1. Zn substituting for one Si atom at a depth of 4.6 Å in Si/Ti-terminated C54-TiSi₂(131), cell edges a₀ < b₀ < c₀: rev-vdW-DF2 Zn height above the topmost atoms of the clean surface -4.58 Å, off-centre displacement of the zinc atom 0.02 Å, d_min(Zn–Si) 2.54 Å, d_min(Zn–Ti) 2.60 Å, q_Bader(Zn) -0.22 e, max. host atom displacement 0.11 Å
2. Zn in place of one Si atom in the top plane of the Si/Ti-terminated Ti5Si3(0001) surface: rev-vdW-DF2 Zn height above the topmost atoms of the clean surface 0.55 Å, off-centre displacement of the zinc atom 0.58 Å, d_min(Zn–Ti) 2.66 Å, q_Bader(Zn) -0.64 e, max. host atom displacement 0.36 Å